Simulation summary

r2SCAN+rVV10 predicts that antipolar o-HfO2 (Pbca) with 6.25% of cation sites occupied by La and 6.25% by V (stress-free, Hf28La2V2O64 SQS supercell, one configuration) (remark: not checked against measurements) has a pseudocubic lattice parameter, shortest axis of 5.017 angstrom, a second-longest pseudocubic lattice parameter of 5.074 angstrom and a length of the longest pseudocubic cell edge of 5.231 angstrom.
r2SCAN predicts that antipolar orthorhombic (Pbca) ZrO2 with La on 6.25% of the cation sites and compensating vacancies on 1.56% of the O sites (clamped to the polar phase's (001) plane at -1% biaxial strain, in its own lowest orientation, one quasi-random Zr30La2O63 cell) (remark: not checked against measurements) has a pseudocubic lattice parameter, shortest axis of 5.048 angstrom, a second-longest pseudocubic lattice parameter of 5.165 angstrom and a length of the longest pseudocubic cell edge of 5.264 angstrom.
r2SCAN+rVV10 gives antipolar orthorhombic (Pbca) ZrO2 with Ho on 12.5% of the cation sites and compensating vacancies on 3.12% of the O sites (stress-free, one quasi-random Zr28Ho4O62 cell) (remark: not checked against measurements) a pseudocubic lattice parameter, shortest axis of 5.081 angstrom, a second-longest pseudocubic lattice parameter of 5.143 angstrom and a length of the longest pseudocubic cell edge of 5.273 angstrom.
r2SCAN gives antipolar orthorhombic (Pbca) ZrO2 doped with 12.5 cat.% Gd, charge-compensated by oxygen vacancies on 3.12% of the O sites (epitaxially strained to the (111) plane of the polar phase at 0% biaxial strain, in its own lowest-energy orientation, single Zr28Gd4O62 SQS) (remark: not checked against measurements) a pseudocubic lattice parameter, shortest axis of 5.108 angstrom, a second-longest pseudocubic lattice parameter of 5.177 angstrom and a length of the longest pseudocubic cell edge of 5.279 angstrom.
PBEsol gives antipolar orthorhombic (Pbca) ZrO2 doped with 12.5 cat.% Al, charge-compensated by oxygen vacancies on 3.12% of the O sites (epitaxially strained to the (001) plane of the polar phase at 0% biaxial strain, in its own lowest-energy orientation, single Zr28Al4O62 SQS) (remark: not checked against measurements) a pseudocubic lattice parameter, shortest axis of 4.999 angstrom, a second-longest pseudocubic lattice parameter of 5.019 angstrom and a length of the longest pseudocubic cell edge of 5.225 angstrom.
r2SCAN gives the polar Pca2₁ phase of HfO2 with 6.25 cat.% La and 6.25 cat.% Ta (epitaxially strained to the (001) plane of the polar phase at +2% biaxial strain, in its own lowest-energy orientation, single Hf28La2Ta2O64 SQS) (remark: not checked against measurements) a pseudocubic lattice parameter, shortest axis of 5.018 angstrom, a second-longest pseudocubic lattice parameter of 5.171 angstrom and a length of the longest pseudocubic cell edge of 5.379 angstrom.
r2SCAN+rVV10 predicts that antipolar orthorhombic (Pbca) Hf0.25Zr0.75O2 with Gd on 6.25% of the cation sites and compensating vacancies on 1.56% of the O sites (stress-free, one quasi-random Zr23Hf7Gd2O63 cell) (remark: not checked against measurements) has a pseudocubic lattice parameter, shortest axis of 5.042 angstrom, a second-longest pseudocubic lattice parameter of 5.107 angstrom and a length of the longest pseudocubic cell edge of 5.268 angstrom.
PBEsol predicts that antipolar o-Hf0.5Zr0.5O2 (Pbca) with 3.12% of cation sites occupied by Zn and 3.12% by W (stress-free, Hf15Zr15ZnWO64 SQS supercell, one configuration) (remark: not checked against measurements) has a pseudocubic lattice parameter, shortest axis of 5.000 angstrom, a second-longest pseudocubic lattice parameter of 5.055 angstrom and a length of the longest pseudocubic cell edge of 5.222 angstrom.
PBEsol gives t-HfO2 (P42/nmc) doped with N and H at 3.12% and 3.12% of the anion positions, respectively (Hf32O60N2H2 cell at its equilibrium lattice parameters) (remark: not checked against measurements) a pseudocubic lattice parameter, shortest axis of 5.044 angstrom, a second-longest pseudocubic lattice parameter of 5.045 angstrom and a length of the longest pseudocubic cell edge of 5.157 angstrom.
LDA gives HfO2:Y (Pca2₁, 12.5% cation-site substitution, 3.12% of O sites vacant for charge balance) (epitaxially strained to the (001) plane of the polar phase at +2% biaxial strain, in its own lowest-energy orientation, single Hf28Y4O62 SQS) (remark: not checked against measurements) a pseudocubic lattice parameter, shortest axis of 4.956 angstrom, a second-longest pseudocubic lattice parameter of 5.117 angstrom and a length of the longest pseudocubic cell edge of 5.291 angstrom.
r2SCAN gives antipolar orthorhombic (Pbca) Hf0.25Zr0.75O2 with Si on 3.12% of the cation sites (stress-free, one quasi-random Zr24Hf7SiO64 cell) (remark: not checked against measurements) a pseudocubic lattice parameter, shortest axis of 5.025 angstrom, a second-longest pseudocubic lattice parameter of 5.089 angstrom and a length of the longest pseudocubic cell edge of 5.242 angstrom.
r2SCAN gives antipolar o-ZrO2 (Pbca) with 3.12% of cation sites occupied by Sr and 6.25% by Nb (stress-free, Zr29Nb2SrO64 SQS supercell, one configuration) (remark: not checked against measurements) a pseudocubic lattice parameter, shortest axis of 5.051 angstrom, a second-longest pseudocubic lattice parameter of 5.108 angstrom and a length of the longest pseudocubic cell edge of 5.274 angstrom.
r2SCAN+rVV10 predicts that Na-doped tetragonal (P42/nmc) ZrO2 with Na on 6.25% of cation sites and compensating vacancies on 4.69% of O sites (stress-free, Zr30Na2O61 SQS supercell, one configuration) (remark: not checked against measurements) has a pseudocubic lattice parameter, shortest axis of 5.096 angstrom, a second-longest pseudocubic lattice parameter of 5.097 angstrom and a length of the longest pseudocubic cell edge of 5.152 angstrom.
r2SCAN gives Ho-doped tetragonal (P42/nmc) HfO2 with Ho on 6.25% of cation sites and compensating vacancies on 1.56% of O sites (stress-free, Hf30Ho2O63 SQS supercell, one configuration) (remark: not checked against measurements; the tetragonal cell has distorted in this method) a pseudocubic lattice parameter, shortest axis of 5.083 angstrom, a second-longest pseudocubic lattice parameter of 5.093 angstrom and a length of the longest pseudocubic cell edge of 5.184 angstrom.
r2SCAN predicts that Pbcn-phase Hf0.5Zr0.5O2 with Si and Ce substituting 3.12% and 3.12% of the cations, respectively (stress-free, Hf15Zr15SiCeO64 SQS supercell, one configuration) (remark: not checked against measurements) has a pseudocubic lattice parameter, shortest axis of 4.946 angstrom, a second-longest pseudocubic lattice parameter of 5.208 angstrom and a length of the longest pseudocubic cell edge of 5.697 angstrom.
LDA predicts that Al-W co-doped m-HfO2 (P21/c), 6.25 cat% Al and 3.12 cat% W (stress-free, Hf29Al2WO64 SQS supercell, one configuration) (remark: not checked against measurements) has a pseudocubic lattice parameter, shortest axis of 5.026 angstrom, a second-longest pseudocubic lattice parameter of 5.096 angstrom and a length of the longest pseudocubic cell edge of 5.220 angstrom.
PBEsol gives antipolar orthorhombic (Pbca) Hf0.5Zr0.5O2 with Sc on 12.5% of the cation sites and compensating vacancies on 3.12% of the O sites (clamped to the polar phase's (001) plane at +2% biaxial strain, in its own lowest orientation, one quasi-random Hf14Zr14Sc4O62 cell) (remark: not checked against measurements) a pseudocubic lattice parameter, shortest axis of 4.950 angstrom, a second-longest pseudocubic lattice parameter of 5.138 angstrom and a length of the longest pseudocubic cell edge of 5.313 angstrom.
r2SCAN+rVV10 gives O-deficient orthorhombic Pca2_1 HfO2 with uncompensated vacancies on 3.12% of the O sites (in its most stable orientation for a coherent match to the (001) plane of the polar polymorph under +2% biaxial strain, Hf32O62 supercell) (remark: not checked against measurements) a pseudocubic lattice parameter, shortest axis of 4.950 angstrom, a second-longest pseudocubic lattice parameter of 5.115 angstrom and a length of the longest pseudocubic cell edge of 5.335 angstrom.
r2SCAN+rVV10 gives HfO2:Mg (Pca2₁, 6.25% cation-site substitution, 3.12% of O sites vacant for charge balance) (epitaxially strained to the (111) plane of the polar phase at +2% biaxial strain, in its own lowest-energy orientation, single Hf30Mg2O62 SQS) (remark: not checked against measurements) a pseudocubic lattice parameter, shortest axis of 5.066 angstrom, a second-longest pseudocubic lattice parameter of 5.109 angstrom and a length of the longest pseudocubic cell edge of 5.204 angstrom.
r2SCAN predicts that antipolar orthorhombic (Pbca) HfO2 doped with 6.25 cat.% Gd, charge-compensated by oxygen vacancies on 1.56% of the O sites (epitaxially strained to the (111) plane of the polar phase at +1% biaxial strain, in its own lowest-energy orientation, single Hf30Gd2O63 SQS) (remark: not checked against measurements) has a pseudocubic lattice parameter, shortest axis of 5.082 angstrom, a second-longest pseudocubic lattice parameter of 5.108 angstrom and a length of the longest pseudocubic cell edge of 5.262 angstrom.
HSE06 gives Y-V co-doped m-ZrO2 (P21/c), 6.25 cat% Y and 6.25 cat% V (stress-free, Zr28Y2V2O64 SQS supercell, one configuration) (remark: not checked against measurements) a pseudocubic lattice parameter, shortest axis of 5.143 angstrom, a second-longest pseudocubic lattice parameter of 5.173 angstrom and a length of the longest pseudocubic cell edge of 5.371 angstrom.
r2SCAN+rVV10 predicts that antipolar orthorhombic (Pbca) Hf0.25Zr0.75O2 doped with 6.25 cat.% Sr, charge-compensated by oxygen vacancies on 3.12% of the O sites (stress-free, Zr23Hf7Sr2O62 SQS supercell, one configuration) (remark: not checked against measurements) has a pseudocubic lattice parameter, shortest axis of 5.025 angstrom, a second-longest pseudocubic lattice parameter of 5.126 angstrom and a length of the longest pseudocubic cell edge of 5.278 angstrom.
r2SCAN+rVV10 predicts that antipolar orthorhombic (Pbca) ZrO2 with Ba on 3.12% of the cation sites and Nb on 6.25% of the cation sites (stress-free, one quasi-random Zr29Nb2BaO64 cell) (remark: not checked against measurements) has a pseudocubic lattice parameter, shortest axis of 5.045 angstrom, a second-longest pseudocubic lattice parameter of 5.102 angstrom and a length of the longest pseudocubic cell edge of 5.273 angstrom.
LDA gives HfO2:Y (Pca2₁, 6.25% cation-site substitution, 1.56% of O sites vacant for charge balance) (epitaxially strained to the (001) plane of the polar phase at +2% biaxial strain, in its own lowest-energy orientation, single Hf30Y2O63 SQS) (remark: not checked against measurements) a pseudocubic lattice parameter, shortest axis of 4.930 angstrom, a second-longest pseudocubic lattice parameter of 5.092 angstrom and a length of the longest pseudocubic cell edge of 5.298 angstrom.
r2SCAN gives tetragonal Hf0.5Zr0.5O2 (P42/nmc) doped with carbon on 3.12% of the anion sites, charge-balanced by oxygen vacancies on 3.12% of the O sites (stress-free, Hf16Zr16C2O60 SQS supercell, one configuration) (remark: not checked against measurements) a pseudocubic lattice parameter, shortest axis of 5.098 angstrom, a second-longest pseudocubic lattice parameter of 5.100 angstrom and a length of the longest pseudocubic cell edge of 5.165 angstrom.
PBEsol gives ZrO2:Zn (Pca2₁, 3.12% cation-site substitution, 1.56% of O sites vacant for charge balance) (epitaxially strained to the (001) plane of the polar phase at 0% biaxial strain, in its own lowest-energy orientation, single Zr31ZnO63 SQS) (remark: not checked against measurements) a pseudocubic lattice parameter, shortest axis of 5.049 angstrom, a second-longest pseudocubic lattice parameter of 5.083 angstrom and a length of the longest pseudocubic cell edge of 5.251 angstrom.
r2SCAN+rVV10 predicts that the antipolar Pbca polymorph of Hf0.5Zr0.5O2 containing 6.25% aluminum in its cation sublattice and 3.12% hydrogen in its anion sublattice (stress-free, Hf15Zr15Al2O62H2 SQS supercell, one configuration) (remark: not checked against measurements) has a pseudocubic lattice parameter, shortest axis of 4.994 angstrom, a second-longest pseudocubic lattice parameter of 5.028 angstrom and a length of the longest pseudocubic cell edge of 5.206 angstrom.
r2SCAN+rVV10 gives polar o-ZrO2 with 12.5% of the cations replaced by Ti (epitaxially strained to the (111) plane of the polar phase at -2% biaxial strain, in its own lowest-energy orientation, single Zr28Ti4O64 SQS) (remark: not checked against measurements) a pseudocubic lattice parameter, shortest axis of 4.990 angstrom, a second-longest pseudocubic lattice parameter of 5.009 angstrom and a length of the longest pseudocubic cell edge of 5.205 angstrom.
r2SCAN+rVV10 predicts that polar orthorhombic (Pca21) HfO2 with La on 12.5% of the cation sites and compensating vacancies on 3.12% of the O sites (clamped to the polar phase's (111) plane at 0% biaxial strain, in its own lowest orientation, one quasi-random Hf28La4O62 cell) (remark: not checked against measurements) has a pseudocubic lattice parameter, shortest axis of 5.105 angstrom, a second-longest pseudocubic lattice parameter of 5.145 angstrom and a length of the longest pseudocubic cell edge of 5.258 angstrom.
r2SCAN gives antipolar orthorhombic (Pbca) HfO2 with La on 6.25% of the cation sites and compensating vacancies on 1.56% of the O sites (clamped to the polar phase's (111) plane at +3% biaxial strain, in its own lowest orientation, one quasi-random Hf30La2O63 cell) (remark: not checked against measurements) a pseudocubic lattice parameter, shortest axis of 5.131 angstrom, a second-longest pseudocubic lattice parameter of 5.146 angstrom and a length of the longest pseudocubic cell edge of 5.318 angstrom.
PBEsol predicts that antipolar orthorhombic (Pbca) HfO2 with Cr on 12.5% of the cation sites and compensating vacancies on 3.12% of the O sites (stress-free, one quasi-random Hf28Cr4O62 cell) (remark: not checked against measurements) has a pseudocubic lattice parameter, shortest axis of 4.987 angstrom, a second-longest pseudocubic lattice parameter of 5.012 angstrom and a length of the longest pseudocubic cell edge of 5.168 angstrom.
LDA gives ZrO2:Nd (Pca2₁, 6.25% cation-site substitution, 1.56% of O sites vacant for charge balance) (epitaxially strained to the (111) plane of the polar phase at +2% biaxial strain, in its own lowest-energy orientation, single Zr30Nd2O63 SQS) (remark: not checked against measurements) a pseudocubic lattice parameter, shortest axis of 5.080 angstrom, a second-longest pseudocubic lattice parameter of 5.101 angstrom and a length of the longest pseudocubic cell edge of 5.269 angstrom.